Calculated properties

| Compound | Symmetry | Method | Largest spin moment on one atom [μB] | Energy relative to the Cmmm structure [meV/atom] |
|---|---|---|---|---|
| O₈U₃ | P3̄1m, trigonal | r2SCAN | 0.965 | 259.5 |